First-principles data

Compound  System  Functional  Remark  Log10 of the prefactor of the reaction from the adsorbed state in s⁻¹ (250 °C)  Log10 of the rate constant of the reaction from the adsorbed state in s⁻¹ (250 °C)
methylated amorphous SiO2 (a model of SiOCH), with 2.8 Si-CH3 and 1.4 OH per nm²  reaction O-H* + Ru(tmm)(CO)3 → O-Ru(CO)3(tmm·H)* (Ru(tmm)(CO)3 = tricarbonyl(trimethylenemethane)ruthenium) at a full inhibitor layer of (dimethylamino)dimethyl(octyl)silane (bound by SiMe2(nOct)(NMe2) + H* → SiC10H23* + C2H7N; 0.7 per nm²), 1.45 nm² cell, gas at 10 Pa  transition-state theory on r2SCAN+rVV10  not checked against measurements; one patch of a glass that a learned potential made; the slab may have a lower form; with estimated vibrations  13.1  -11.9
NH₂/NH-terminated amorphous Si₃N₄ (4.3 NH₂/nm², 4.3 NH/nm²)  reaction [C5H7O2]* + Ti(NMe2)4 → NMe2* + [C5H7O2]Ti(NMe2)3 (Ti(NMe2)4 = tetrakis(dimethylamido)titanium) at a full inhibitor layer of acetylacetone (enol) (bound by Hacac + NH2* → C5H7O2* + NH3; 3.4 per nm²), less one molecule per cell,, 1.16 nm² supercell, gas pressure 10 Pa  transition-state theory on r2SCAN+rVV10  not checked against measurements; from a constrained structure, not a true saddle; its edge-sharing tetrahedra may be unusually reactive; one patch of a glass that a learned potential made; the slab has a lower form; with estimated vibrations  13.1  -24.7
bare Ru(0001)  reaction [C5H14NSi]* + Hf(OiPr)4 → OiPr* + [C5H14NSi]Hf(OiPr)3* (Hf(OiPr)4 = tetraisopropoxohafnium) at a full inhibitor layer of (dimethylamino)trimethylsilane (bound by SiMe3(NMe2) → SiC5H14N* + ½ H2; 1.9 per nm²), 1.57 nm² cell, gas at 10 Pa  transition-state theory on r2SCAN+rVV10  not checked against measurements; an unconfirmed saddle; with estimated vibrations  11.4  -3.3